First-principles data

We ran r2SCAN shifted to the HSE06 gap on Er$_2$MgS$_4$ (Fd$\bar{3}$m, #227) and found that its photon energy hν at the 10 per micron onset of direct absorption is 3.94 eV, its direct absorption coefficient at 589 nm is 0.00 per μm and its theoretical maximum power conversion efficiency of a 0.5 μm thick solar cell from direct absorption is 1.2 %. We ran r²SCAN on La$_2$CdIn (Fm$\bar{3}$m, #225) and found that its wavelength of the dip in R(λ) is 410 nm and its R$_{min}$ at the reflectivity dip is 50 %. When Ba$_2$CaFeO$_6$ (Fm$\bar{3}$m, #225) is calculated with r2SCAN+U, the mean Bader effective charge Q$_B$ of Ba is 1.59 e, the mean Bader effective charge Q$_B$ of Ca is 1.55 e, the mean Bader effective charge Q$_B$ of Fe is 2.02 e and the mean Bader effective charge Q$_B$ of O is -1.12 e. We ran r2SCAN+rVV10 on LiInBr$_2$ (Pnma, #62) and found that its per-atom electron population of the occupied In(5s) states is 1.9, its VBM-referenced center of mass of the occupied In 5s partial DOS is -2.46 eV, its per-atom electron population of the occupied In(5p) states is 0.9, its per-atom electron population of the occupied Br(4p) states is 5.5 and its VBM-referenced center of mass of the occupied Br 4p partial DOS is -2.31 eV. When Y$_{12}$Cu$_5$Al (Immm, #71) is calculated with r²SCAN, the ε$_2$^inter(3 eV) is 8.3 and the ε$_2$^inter(5 eV) is 5.1. We ran r2SCAN+rVV10 on Tl$_2$TbTmS$_4$ (P2/m, #10) and found that its electron effective mass at 9° from c* is 0.62 m₀, its electron effective mass in a direction tilted 9 degrees from the a axis is 1.1 m₀ and its electron effective mass along b is 1.1 m₀. When ZrSnO$_4$ (Cmmm, #65) is calculated with r²SCAN, the electron band mass is 0.42 m₀. We ran r²SCAN on TaCoPd2 (Amm2) and found that its magnetic moment is 0.0 μB/atom. When Hf$_6$Ni$_{16}$Ge$_7$ (Fm$\bar{3}$m, #225) is calculated with r²SCAN, the modulus of rigidity (G) is 96.1 GPa, the Young's modulus is 248 GPa, the Poisson ratio (ν) is 0.29, the ρ$_{calc}$ is 11 g/cc, the bulk modulus −V(∂P/∂V) is 199 GPa and the universal anisotropy index A^U is 0.00. When Y$_3$Cu$_4$Ga$_2$ (C2/m, #12) is calculated with r²SCAN, the elastic stiffness constant C$_{44}$ is 41.3 GPa, the elastic stiffness constant C$_{55}$ is 29.9 GPa, the elastic stiffness constant C$_{66}$ is 37.9 GPa, the elastic stiffness constant C$_{15}$ is -8.7 GPa, the elastic stiffness constant C$_{25}$ is -9.1 GPa and the elastic stiffness constant C$_{35}$ is -19.8 GPa. We ran r²SCAN on perrierite-type Sr$_4$Ti$_5$Si$_4$O$_{22}$ (C2/m, #12) and found that its hole effective mass along [010] is 2.5 m₀ and its hole eff. mass (4° from a) is 27 m₀. When NpSn$_3$ (Pm$\bar{3}$m, #221) is calculated with r²SCAN, the reflectance at 450 nm is 62 %, the reflectance at 550 nm is 68 %, the reflectance at 633 nm is 69 % and the reflectance at 650 nm is 70 %.